{"formula": "hydroxylated monoclinic HfO2(001), with 7.6 bridging OH per nm²", "case": "surface O atom (bonded to 2 Hf, and to B of the adsorbate; accepting an H bond from O; 0.1 Å below the adsorbate-free surface's top heavy atom) beside intact adsorbed BF3, coverage 0.95 per nm²", "xc": "r2SCAN on r2SCAN+rVV10 geometries", "Q_Bader of O (ground state) [e]": -1.45, "Bader atomic charge q(O) in the core-hole final state, hole charge counted [e]": -0.86}
{"formula": "a-In2O3", "case": "O atom (bonded to 3 In at 2.00 to 2.10 Å), defect-free, melt-quenched sample 7", "xc": "HSE06 on r2SCAN geometries", "remark": "such values missed their lab check; a learned potential made the glass", "oxygen-17 quadrupolar coupling C_Q [MHz]": 5.55}